Simulation summary

| Compound | System | Theory | Remark | Result |
|---|---|---|---|---|
| rearranged form of amorphous HfO2 with F, then modified (O replaced by 2 F: 3.3 per nm²) | recoil ejection of HfF from the surface, one run with HfF recoiling as a unit at an initial 15.9 eV along the outward normal, bound to the surface by 6 Hf–F bonds, its Hf starting 1.82 Å below the uppermost atom, 1.19 nm² supercell at 0 K | r2SCAN molecular dynamics | may be off, as the trajectory didn't conserve energy well; a learned potential made the glass | change in potential energy ΔU at t = 141.75 fs 8.29 eV; change in potential energy ΔU at t = 170.66 fs 8.49 eV; change in potential energy ΔU at t = 194.66 fs 8.87 eV; change in potential energy ΔU at t = 220.96 fs 8.76 eV; change in potential energy ΔU at t = 250.65 fs 9.10 eV |
| hydroxylated α-Al2O3(0001), with 15.3 bridging OH per nm², then modified (added HCl: 0.7 per nm²) | recoil ejection of Cl from the surface, kick along the outward normal to the Cl atom, which has no covalent bonds to the surface and is outermost, 1.37 nm² cell at 0 K, one trajectory after a recoil of 6.084 eV | r2SCAN molecular dynamics | - | change in potential energy ΔU at t = 10.3 fs 0.56 eV; change in potential energy ΔU at t = 19.3 fs 1.18 eV; change in potential energy ΔU at t = 28.3 fs 1.71 eV; change in potential energy ΔU at t = 38.8 fs 2.21 eV; change in potential energy ΔU at t = 50.8 fs 2.62 eV |
| trigonal α-quartz SiO2 (0001), bare and siloxane-reconstructed, then loaded with HF at 4.9 per square nanometre | recoil ejection of SiF2 from the surface, one run with SiF2 recoiling as a unit at an initial 17.77 eV along the outward normal, bound to the surface by 2 Si–O bonds, its Si starting 1.34 Å below the uppermost atom, 1.44 nm² supercell at 0 K | r2SCAN molecular dynamics | may be off, as the trajectory didn't conserve energy well | change in potential energy ΔU at t = 7.51 fs 2.35 eV; change in potential energy ΔU at t = 16.42 fs 5.70 eV; change in potential energy ΔU at t = 25.98 fs 8.49 eV; change in potential energy ΔU at t = 42.45 fs 11.21 eV; change in potential energy ΔU at t = 78.45 fs 13.87 eV; change in potential energy ΔU at t = 153.45 fs 11.81 eV |
| (2×1)-reconstructed silicon (100) surface with one fluorine atom bonded to each dimer atom | one impact of a neutral 25 eV Ne atom, incident at 0° to the surface normal, trajectory 1.31 Å and 0.63 Å from two Si atoms at 2.5 Å and 3.9 Å below the top respectively, 0 K slab, depth zero at the host's highest atom and increasing inward | r2SCAN molecular dynamics | one trajectory, not a mean | change in potential energy ΔU at t = 532.7 fs 9.83 eV |
| bare W(110) | one impact of a neutral 35 eV Ar atom, incident along the normal, aimed at a point 0.1 Å from the middle of the widest gap between the top atoms, on a line that passes 1.57 Å from W at the top and 1.73 Å from W at the top, slab at 0 K, depths below the host's highest atom, negative above it | r2SCAN molecular dynamics | one trajectory, not a mean | change in potential energy ΔU at t = 697 fs 7.04 eV |
| initially bare Mo(100), then modified (added Cl: 5.1 per nm²) | recoil ejection of MoCl from the surface, kick along the outward normal to the group MoCl as a whole with ligands that it shared with its neighbours, which has 9 Mo-Mo and 1 Cl-Mo bonds to the surface and whose Mo lies 2.12 Å below the highest atom, 0.79 nm² cell at 0 K, one trajectory after a recoil of 8.187 eV | r2SCAN molecular dynamics | - | change in potential energy ΔU at t = 176.04 fs 6.65 eV; change in potential energy ΔU at t = 229.62 fs 6.94 eV |
| β-Si3N4 (0001) with surface densities of 6.0 Si–H and 6.0 NH per square nanometre | recoil ejection of H from the surface, 5.23 eV H recoil perpendicular to and away from the surface, site 0.37 Å below the outermost atom, 1 H–N surface bond, cell area 1.50 nm², 0 K, one run | r2SCAN molecular dynamics | - | change in potential energy ΔU at t = 1.84 fs 2.08 eV; change in potential energy ΔU at t = 4.6 fs 4.14 eV; change in potential energy ΔU at t = 10.62 fs 4.80 eV; change in potential energy ΔU at t = 18.39 fs 4.84 eV; change in potential energy ΔU at t = 26.32 fs 4.86 eV; change in potential energy ΔU at t = 34.43 fs 4.87 eV |
| surface obtained by adding 3.6 Br atoms per nm² to bare Al(111) | recoil ejection of AlBr from the surface, individual trajectory after a 2.862 eV surface-normal kick toward the vacuum on AlBr as a whole, linked to the slab by 6 Al–Al bonds, its Al located 2.35 Å below the uppermost atom, 0.83 nm² cell at 0 K | r2SCAN molecular dynamics | - | change in potential energy ΔU at t = 23.44 fs 0.11 eV; change in potential energy ΔU at t = 46.82 fs 0.46 eV; change in potential energy ΔU at t = 74.09 fs 1.13 eV; change in potential energy ΔU at t = 105.25 fs 1.81 eV; change in potential energy ΔU at t = 152 fs 2.23 eV; change in potential energy ΔU at t = 222.13 fs 2.41 eV |